Calculated properties

Q: What does DD-PBE0 on HSE06 geometries give for tellurium at a substitutional site in Si-I (charge +1, spin 1/2, about Td symmetry, nucleus: Si with 4 Si at 2.36 Å, 4.49 Å from the atom with the most spin, mean of 6 alike) (remark: probably depends on the cell's size; sensitive to the k-mesh; the isotropic part lacks core polarization)?
A: The isotropic ²⁹Si hyperfine coupling a is -14.2 MHz and the axial ²⁹Si hyperfine coupling b (A∥ = a + 2b) is 0.09 MHz.